Calculated properties

| Formula | Symmetry | System | Functional | Computed band gap [eV] | expt. |
|---|---|---|---|---|---|
| wurtzite AlSb | P63mc | +1.5% biaxial strain in the (0001) plane | HSE06@PBE | 1.4 | unstrained AlSb (sphalerite, F-43m): band gap 1.6 eV (298 K) |
| Cu2InGaO4 | P2/m, monoclinic | - | GGA-PBE | 0.2 | - |
| ZnSnO2 | P4mm, tetragonal | pressure: 2 GPa | DFT-LDA | 1.0 | - |
| Sn2GeSi5 | Pm, monoclinic | - | HSE06 hybrid DFT | 0.9 | - |